In4NSbAs2 (Pmm2) / r2SCAN+D3(BJ)-ATM+SOC / In4NSb3–In4NAs3 mixing energy (Pmm2 endmembers as reference) -2.485 meV/atom